DFT results

Formula	Space group	System	Functional	Remark	¹⁸¹Ta anisotropic hyperfine parameter b (A∥ = a + 2b) [MHz]
HZO	Pc	La–Ta defect pair (La_{Zr}–Ta_{Hf}), polar orthorhombic phase, Hf and Zr in alternate (001) planes, charge -1, spin 1/2, about C1 symmetry, nucleus: Ta with 7 O at 1.93 to 2.30 Å, part of the defect and with the most spin	r2SCAN on HSE06 geometries	transition-metal guests' couplings missed their lab check; the orbital term is left out, and may be large; the isotropic part lacks core polarization; in a test radical the isotropic part was over 25% off the all-electron value	-59.0
ferroelectric orthorhombic hafnium dioxide	-	Ta substituting for Hf (Ta_{Hf}), charge 0, spin 1/2, about C1 symmetry, nucleus: Ta with 7 O at 2.02 to 2.25 Å, part of the defect and with the most spin	DD-PBE0 on HSE06 geometries	transition-metal guests' couplings missed their lab check; the electron may be partly the host's own; the orbital term is left out, and may be large; the isotropic part lacks core polarization	-76.3